{"compound": "LiNbO3-type MgO3Ti", "space_group": "R3c", "system": "Mg-site In, 1 in 8", "expt.": "undoped MgO3Ti (R-3): band gap = 3.7 eV (298 K)", "method": "DFT-HSE06", "theoretical largest gap near E_F [eV]": 4.626, "theoretical E_gap (HOMO-LUMO) [eV]": 0.000, "total magnetic moment per cell [μB]": 1, "maximum local spin moment [μB]": 0.165}
{"compound": "S2Se3TeZn6", "space_group": "P-4m2", "system": "neutral S-site vacancy, 24-atom cell", "method": "AM05", "theoretical largest gap near E_F [eV]": 1.392, "theoretical E_gap (HOMO-LUMO) [eV]": 1.392}